Simulation summary

According to r2SCAN meta-GGA, MgCdB4 [Pmmm] has a near-Fermi-level density of states (DOS, window half-width ≈ 0.4 eV) of 0.190 states/eV per atom.